the gas-phase reaction Al(N(CH3)2)2(dmap) → Al(CH3N(CH2)CH2CH(CH3)O)(N(CH3)2) + HN(CH3)2 (dmap: 1-dimethylamino-2-propoxide) was studied in CCSD(T)//PBE0-D3(BJ) (remark: not checked against measurements), where its reaction enthalpy at 298 K equals 193.2 kJ/mol. An O atom (bonded to 1 Ga and 2 Zn; 3.23 Å from the defect) at an O vacancy (charge +2; the missing O was bonded to 2 In and 2 Zn; nearest metals Zn at 2.3 Å, In at 2.6 Å, Zn at 2.8 Å, In at 2.8 Å and Ga at 3.1 Å) in amorphous In-Ga-Zn-O (In:Ga:Zn = 5:1:3) was studied in r2SCAN (remark: such values missed their lab check; a learned potential made the glass; includes a lasting rearrangement of the glass), where its quadrupole coupling C_Q of ¹⁷O equals 4.63 MHz and its field-gradient asymmetry η equals 0.69. Within r²SCAN+rVV10, one Sb atom on free-standing monolayer 1T-TiS2 with one S vacancy in the upper face (where it lands from below) is found to have a Bader charge of Sb of 0.74 e, a Hirshfeld moment of Sb of 0.01 μB, a net spin moment of 2.99 μB, a shortest Sb-S distance of 2.44 Å and a shortest Sb-Ti distance of 2.95 Å. gaseous ZrF2Cl2 (name: dichlorodifluorozirconium) was studied in ωB97M-V//ωB97X-D3(BJ), where its Zr 4d share of the extra electron's orbital in the relaxed anion equals 66 %, its Zr 5s share of the extra electron's orbital in the relaxed anion equals 18 %, its Cl 3p share of the extra electron's orbital in the relaxed anion equals 6 %, its share of the extra electron's orbital in the relaxed anion that lies outside the free atoms' occupied shells equals 6 % and its root-mean-square radius of the extra electron's orbital in the relaxed anion equals 1.7 Å. the Σ3 (110) twist grain boundary in fcc Ir was studied in r2SCAN (remark: not checked against measurements; the cut leaves faces that lie above the crystal's plain ones), where its work of separation equals 5.38 J/m². the aqueous reaction H2O2 + GaCl2(PH2)(H2O) → H2O + GaCl2(OPH2)(H2O) (undissociated molecules at 1 mol/L in pure water, no explicit solvent) was studied in ωB97M-V/SMD//B3LYP-D4 (remark: checked against only a few measurements), where its Gibbs energy of reaction at 25 °C equals -326.3 kJ/mol and its electronic energy of reaction equals -340.9 kJ/mol. The reaction RuO4 → RuO4* (between the inhibitors) at a full inhibitor layer of butanoic acid (bound by nPrCOOH → C4H7O2* + ½ H2; 6.1 per nm²) on clean copper (111) surface (lateral cell area 1.48 nm², under 10 Pa of gas) was studied in transition-state theory on rev-vdW-DF2//r²SCAN+rVV10 (remark: not checked against measurements; from a constrained structure, not a true saddle; the adsorbed precursor is ionized, so this holds only at about one per cell; the inhibitors move aside, over an unknown barrier; the top may be a constrained point on the way into the layer; with estimated vibrations), where its log10 of the rate constant of the reaction from the adsorbed state in s⁻¹ (250 °C) equals -6.2. the reaction Me-amd* + H2O* → HMe-amd* + OH* on Ru(10-11) (HMe-amd: N,N'-dimethylacetamidine, Me-amd: N,N'-dimethylacetamidinate) was studied in r²SCAN+rVV10//rev-vdW-DF2 (remark: the same calculation in rev-vdW-DF2 missed its lab check), where its activation barrier from the separately adsorbed reactants equals 0.53 eV. the aqueous conversion of [Ni(C2H4O7P2)(H2O)4]²⁻ (octahedral, triplet, ligand bound by 2 phosphoryl O, protonated at alcohol O) to [Ni(C2H4O7P2)(H2O)3]²⁻ (square pyramidal, triplet, ligand bound by 2 phosphoryl O, protonated at alcohol O) (balanced by liquid water; ligand, in any protonation state: 1-hydroxyethane-1,1-diphosphonate) was studied in ωB97M-V/SMD//B3LYP-D4 with no outer waters (remark: not checked against measurements), where its standard Gibbs energy change at 25 °C equals 21.6 kJ/mol. Within RPBE//rev-vdW-DF2, the reaction Al(C2H5)2(Cp)* → Al(C2H5)(Cp)* + C2H5* on Al/Sc-terminated Al3Sc(111) (remark: the reactant is unbound in this method, so this means little) is found to have an activation barrier from the adsorbed reactant of 0.19 eV. the dissociation AlH2(Me-amd)* → AlH2* + Me-amd* on the Rh(111) surface (Me-amd: N,N'-dimethylacetamidinate) was studied in harmonic transition-state theory on optB88-vdW//rev-vdW-DF2 (remark: the same calculation in rev-vdW-DF2 missed its lab check on barriers), where its log10 of the reaction probability per collision from the gas (300 °C) equals 0.0. Within r²SCAN on HSE06 geometries, an oxygen substitutional on nitrogen neighboring a gallium-site vacancy (ON–VGa) in wurtzite GaN (charge 0, spin 1, about Cs symmetry, nucleus: N with 3 Ga at 1.92 to 1.93 Å, with the most spin, mean of 2 alike) (remark: the ground state is unsure; in a test radical the isotropic part was over 25% off the all-electron value) is found to have an isotropic ¹⁴N hyperfine coupling a of 29.1 MHz and an axial ¹⁴N hyperfine coupling b (A∥ = a + 2b) of 18.0 MHz. Within RPBE-D3//r²SCAN+rVV10, HfCp(NMe2)3 adsorbed on a free monolayer of h-BN (not dissociated, surface concentration 0.74E14 cm-2) (remark: not checked against measurements) is found to have an adsorption energy (negative if bound) of -0.64 eV. Within transition-state theory on rev-vdW-DF2//r²SCAN+rVV10 (no better than guessing on published processes), the initial uptake of bis(ethylcyclopentadienyl)ruthenium with no inhibitor on clean Cu(111) vs. SiOCH modelled as methylated a-SiO2 with 2.8 Si-CH3/nm² and 1.4 OH/nm² (P_prec = 10 Pa) (remark: this method missed its lab check on sticking probabilities; first steps on ideal surfaces, not a film's selectivity; one patch of a glass that a learned potential made; the limits are for a further step that takes 1 s or no time; the slab may have a lower form; this approach missed its lab check on selectivity; uptake on Cu(111) may be too high; uptake on SiOCH may be too high) is found to have a lower limit of log10 of the uptake rate on Cu(111) over that on SiOCH (150 °C) of 12.1, a lower limit of log10 of the uptake rate on Cu(111) over that on SiOCH (250 °C) of 11.2, a lower limit of log10 of the uptake rate on Cu(111) over that on SiOCH (350 °C) of 8.9, a upper limit of log10 of the uptake rate on Cu(111) over that on SiOCH (150 °C) of 17.2, a upper limit of log10 of the uptake rate on Cu(111) over that on SiOCH (250 °C) of 13.0 and a upper limit of log10 of the uptake rate on Cu(111) over that on SiOCH (350 °C) of 10.4. Within HSE06, interstitial H in a-InGaZnO4 at a reduced density of 5.53 g/cm³ (mean over 3 sites with 3 In around the hydroxyl's O) (remark: a learned potential made the glass; not checked against measurements) is found to have a lowest single-hop barrier (charge +1, the proton moves to another O) of 0.64 eV. amorphous In-Al-Zn-O (In:Al:Zn = 3:1:2) was studied in r2SCAN (remark: a learned potential made the glass; not checked against measurements), where its mean Bader charge of In equals 1.94 e, its mean Bader charge of Al equals 2.57 e, its mean Bader charge of Zn equals 1.30 e and its mean Bader charge of O equals -1.37 e. Within PBEsol + harmonic transition-state theory on rescaled r²SCAN geometries and vibrations, interstitial fluorine diffusion in AlIr [Pm-3m] (P_HF = P_H2 = 1 bar, hypothetical dilute solution with compound formation suppressed) (remark: not checked against measurements; the real crystal is probably full of vacancies, unlike this ideal one) is found to have a log10 of the permeability in atoms/(m s) (100 °C) of -50.8, a log10 of the permeability in atoms/(m s) (400 °C) of -20.2 and a log10 of the permeability in atoms/(m s) (800 °C) of -5.9. A surface O atom (bonded to H and Al, and to Al of the adsorbate; donating 2 H bonds to O; 0.2 Å above the adsorbate-free surface's top heavy atom) beside the adsorbed product of the step (O)2AlMe* + H2O → (O)2Al(OH)* + CH4 (earlier: AlMe3 monomer binds at O-H and loses Me as CH4, then the grafted group loses Me as CH4 to another O-H) on hydroxylated α-Al2O3(0001) slab carrying 15.3 bridging OH groups per square nanometer of surface (adsorbed at an areal density of 0.73/nm²) was studied in PBEsol ΔSCF on r²SCAN+rVV10 geometries (remark: its lab check passed, but had no case like this; the product may have lower forms), where its core-level O 1s binding energy (from the vacuum level of the adsorbate-free surface, calibrated to one measured line) equals 536.36 eV and its core-level O 1s binding-energy shift (relative to the substrate's own line) equals 2.01 eV. An O atom (bonded to 1 Ga and 2 Zn; 2.70 Å from the defect) at an O vacancy holding one H (charge +1; as H on metal; the missing O was bonded to 1 In, 1 Ga and 2 Zn; nearest metals Zn at 1.9 Å, In at 2.0 Å, Ga at 2.9 Å, Zn at 3.5 Å and Zn at 3.6 Å) in amorphous In-Ga-Zn-O (In:Ga:Zn = 5:1:6) was studied in r2SCAN (remark: such values missed their lab check; a learned potential made the glass; includes a lasting rearrangement of the glass), where its quadrupole coupling C_Q of ¹⁷O equals -3.68 MHz and its field-gradient asymmetry η equals 0.78. The reaction Si-H + HF → Si-F + H2 of one molecule with one Si-H bond in hydrogenated amorphous silicon nitride (SiN:H) with 20% H (modelled as Si44N62H26) (at one 1.47 Å bond picked as typical, with the attacked Si bonded to H at 1.47, N at 1.72, N at 1.75 and N at 1.85 Å, and the leaving H to 1 Si) was studied in r²SCAN on r²SCAN+rVV10 geometries (remark: the same calculation in r2SCAN+rVV10 missed its lab check on reaction energies; the glass is a bond-switching model), where its reaction energy (from the free gas and the empty glass, with the by-product removed to the gas, negative if favourable) equals -1.37 eV. An arsenic substitutional on nitrogen (AsN) in beta-Si3N4 (charge +1, spin 1/2, on the N site with 3 Si at a mean 1.73 Å, about C3h symmetry, nucleus: N with 3 Si at 1.77 Å, 2.79 Å from the atom with the most spin, mean of 2 alike) was studied in HSE06 (remark: this charge is never the stable one), where its net p spin on the atom (in its PAW sphere) equals 0.076 electrons. Within HSE06, a sodium substitutional on silicon (NaSi) in zinc-blende GeSi (remark: a charge may not be stable; a further charge may be stable) is found to have a lowest stable charge of -3 e. Rh on Hf's site in monoclinic HfO2 [P21/c] (net spin 1 μB at charge -2 and 0 μB at charge -3, in a metastable form at charge -3) was studied in HISS (remark: a lower electronic state was found; one vibration describes it poorly; such barriers missed their lab check, and real ones can be far lower), where its classical capture barrier from the configuration-coordinate curves (electron capture at charge -2) equals 0.23 eV and its Marcus capture barrier (electron capture at charge -2) equals 0.16 eV. Within LAK on r²SCAN geometries, an O atom (bonded to 3 In at 2.02 to 2.10 Å) in amorphous In-Ga-Zn-O (In:Ga:Zn = 2:2:1) (quenched sample no. 4, free of defects) (remark: such values missed their lab check; a learned potential made the glass) is found to have a quadrupole coupling C_Q of ¹⁷O of 3.88 MHz. wurtzite GaN alloyed with Sr and Zr at 12.5% and 12.5% of the cation sites, respectively (stress-free, Ga36Sr6Zr6N48 SQS supercell, one configuration, monodomain) was studied in PBEsol (remark: not checked against measurements), where its piezoelectric constant e33 equals 0.98 C/m², its piezoelectric constant e31 equals -0.45 C/m², its piezoelectric constant e15 equals -0.30 C/m² and its piezoelectric constant e31,f of a clamped film equals -0.86 C/m². Within rev-vdW-DF2, an ordered monolayer of the phosphonic acid C2H7O3P (R-PO(OH)2 → RPO3H* + H*, R = ethyl, H* on a surface anion) on bare anatase TiO2(101) (5.17 molecules per nm², 2 per cell) (remark: not checked against measurements; protons moved, so the layer isn't quite the equation's product) is found to have a reaction energy per molecule (from the uncoated surface and the gas, negative if favourable) of -1.96 eV and a reaction energy per area (from the uncoated surface and the gas, negative if favourable) of -10.2 eV/nm². Sn(OMe)4 adsorbed on α-cristobalite SiO2(101) with 4.9 single silanols per nm² (not dissociated, surface concentration 0.61E14 cm-2) was studied in r²SCAN+rVV10, where its deformation energy of the surface equals 0.41 eV, its deformation energy of the adsorbate equals 0.64 eV, its interaction energy of the deformed adsorbate and surface equals -2.80 eV and its nonlocal dispersion term of the adsorption energy equals -0.49 eV. Within r²SCAN+rVV10, tricarbonyl(2,3-dimethylbutadiene)ruthenium adsorbed on bare W(110) (coverage 0.88 per nm², intact) (remark: at best metastable, as a reacted form is lower in r2SCAN+rVV10) is found to have a net Bader charge on the adsorbate of -3.25 e and a work function change on adsorption of -0.94 eV. an anatase cell of 24 TiO2 units in which yttrium replaces 2 of the titanium atoms and 1 oxygen atom is missing (most stable configuration found, fully relaxed cell) was studied in HSE06 on r²SCAN+rVV10 geometries (remark: the same calculation in r2SCAN+rVV10 missed its lab check; the rutile cell can't hold a distortion that may lower it; these methods wrongly put other TiO2 phases below rutile), where its energy relative to the rutile phase equals -92.7 meV per formula unit. Within DD-PBE0, substitutional N on the O site in amorphous Ga-Zn-O (Ga:Zn = 1:1) (O site with bonds to Ga (1.80, 1.83 Å) and Zn (1.95 Å) before defect formation, ε_F at the CBM, μ = ½E(N2) and ½E(O2)) (remark: a learned potential made the glass; not checked against measurements, and a related check on crystals missed; one site in one model) is found to have a formation energy (charge +1) of 6.60 eV and a formation energy (charge -1) of 3.34 eV. interstitial F at the coincidence interface of tetragonal WSi2(110) with Si-terminated 3C-SiC(111) (one solute atom per 0.71 nm², matched at 4:9 surface cells, rotated by 0.2°, SiC strained by -1.7% and -2.5%) was studied in PBEsol (remark: the same calculation in r2SCAN missed its lab check; an idealized interface, with no sites tried inside the SiC), where its Rice-Wang change in the work of separation per solute atom (negative if embrittling) (solute on the WSi2 fracture surface) equals -2.29 eV. the reaction Mo(N(CH3)2)2* + O* → Mo(CH3NCH2)(N(CH3)2)* + OH* on Mo(321) was studied in harmonic transition-state theory on rev-vdW-DF2 (remark: this method missed its lab check on barriers), where its log10 of the forward rate constant in s⁻¹ (200 °C, per site at unit coverages) equals 1.5, its log10 of the forward rate constant in s⁻¹ (300 °C, per site at unit coverages) equals 3.4, its log10 of the forward rate constant in s⁻¹ (400 °C, per site at unit coverages) equals 4.8 and its log10 of the backward rate constant in s⁻¹ (300 °C, per site at unit coverages) equals 2.5.